Calculated properties

Task: estimate the PBEsol result for CeNb5Ru4 (P4/m).
Answer: log10 of the Kondo temperature in K 4.1, share of the time for which Ce's 4f shell is empty, in the Kondo model 47 % and mean strength of the 4f shell's mixing over the 3 eV below the Fermi level 331 meV

Q: What does PBEsol give for CeNi3RhB (P6/mmm)?
A: The log10 of the Kondo temperature in K is 3.9, the share of the time for which Ce's 4f shell is empty, in the Kondo model is 45 % and the mean strength of the 4f shell's mixing over the 3 eV below the Fermi level is 251 meV.

Task: estimate the PBEsol result for Ce₂FeRu₃ (R-3m, No. 166).
Answer: log10 of the Kondo temperature in K 4.0, share of the time for which Ce's 4f shell is empty, in the Kondo model 42 % and mean strength of the 4f shell's mixing over the 3 eV below the Fermi level 302 meV

Task: estimate the PBEsol result for AlCeCu₂Ni₂ (Cmmm, No. 65).
Answer: log10 of the Kondo temperature in K 3.5, share of the time for which Ce's 4f shell is empty, in the Kondo model 42 % and mean strength of the 4f shell's mixing over the 3 eV below the Fermi level 156 meV

Q: What does PBEsol give for Ce₂CuSi₃ (P6/mmm, No. 191)?
A: The log10 of the Kondo temperature in K is 1.1, the share of the time for which Ce's 4f shell is empty, in the Kondo model is 2 % and the mean strength of the 4f shell's mixing over the 3 eV below the Fermi level is 81 meV.